With HSE06 ΔSCF on r²SCAN+rVV10 geometries, we obtain for a surface Al atom (bonded to 4 O, and to O of the adsorbate; 1.6 Å below the adsorbate-free surface's top heavy atom) beside intact adsorbed Hf(OMe)4 on amorphous Al2O3 surface at a coverage of 7.2 OH per nm² (adsorption density 0.90 nm⁻²) (remark: its lab check passed, but had no case like this; one small patch, and a learned potential made the glass; the surface is metastable, as it has a lower form; partly dissociated, with a bond stretched by over 18%; its calibration, in a metal, may not carry over; a bond of the surface opens) an Al 2p3/2 core-electron binding energy (CEBE) from the adsorbate-free substrate's vacuum level on a scale anchored to one measured line of 79.58 eV.